* InAl3P3Sb (space group No. 25), [001] axis strained uniaxially by -1%: r2SCAN meta-GGA longest distance from Al to its first shell of neighbours 2.609 Å, mean transverse strain 0.336 %
* Ag2CuAl5 intermetallic (space group No. 65): r2SCAN meta-GGA longest distance from Al to its first shell of neighbours 2.876 Å